| crystal | symmetry | method | calculated band-gap energy [eV] | measured |
|---|---|---|---|---|
| AlPO4 | I-4, tetragonal | DFT-HSE06 | 7.64 | AlPO4 (phase not stated): optical gap = 8.1 eV |